Simulation summary

Within hybrid DFT (HSE06), the (11-20) trigonal BiLa3S2 surface (space group P-3m1, #164) (8.6 Å slab) is found to have a work function φ of 2.76 eV.
the (100) tetragonal Ru2HfSi2 surface (space group I4/mmm, #139) (8.1 Å slab) was studied in WC, where its work function φ equals 4.60 eV.
the (100) tetragonal Cu2Nb surface (space group I4/mmm, #139) (8.1 Å slab) was studied in hybrid DFT (HSE06), where its work function φ equals 4.20 eV.
the (100) triclinic Ni2SeTe2 surface (space group P-1, #2) (10.9 Å slab) was studied in HSEsol, where its work function φ equals 5.09 eV.
Within HSEsol, the (101) tetragonal CuAuPd4 surface (space group P4/mmm, #123) (10.7 Å slab) is found to have a work function φ of 5.01 eV.
The (100) surface of MgZr2In (space group I4/mmm) (10.9 Å film) was studied in DFT (PBEsol), where its work function φ equals 3.88 eV.
A neutral Te-on-Sb antisite in a sheet of BiSnSbTe4 (28 atoms per supercell) was studied in DFT (r2SCAN) (remark: doubtful), where its work function φ equals 4.79 eV.
the (110) tetragonal Ag8Y surface (space group I4/mmm, #139) (18.6 Å slab) was studied in DFT (PBEsol), where its work function φ equals 4.33 eV.
the (10-11) AlB2-type ZrB2 surface (6.5 Å slab) was studied in DFT (PBEsol), where its work function φ equals 4.05 eV. Experiment gives ZrB2 (P6/mmm) a work function of 3.74 eV (298 K).
The (001) surface of Fe3N2 (space group Pnma) (16.5 Å film) was studied in DFT (PBEsol), where its work function φ equals 4.97 eV.
Within MS1, the (001) orthorhombic AuMgSr surface (space group Pnma, #62) (8.9 Å slab) is found to have a work function φ of 2.42 eV.
Within hybrid DFT (HSE06), the (100) surface of Ru3Al2B2 (space group Cmmm) (7.6 Å film) is found to have a work function φ of 4.41 eV.
Within DFT (PBEsol), the (001) orthorhombic InMgSr3 surface (space group Cmcm, #63) (11.5 Å slab) is found to have a work function φ of 2.89 eV.
Within hybrid DFT (HSE06), the (100) monoclinic ZrTe2 surface (space group C2/m, #12) (9.5 Å slab) is found to have a work function φ of 4.66 eV.
Within DFT (r2SCAN), the (11-20) trigonal Al2Cu3NiHf2 surface (space group P3m1, #156) (10.4 Å slab) is found to have a work function φ of 4.57 eV.
The (11-20) surface of Hf3N (space group P6322) (11.0 Å film) was studied in optPBE-vdW, where its work function φ equals 3.57 eV.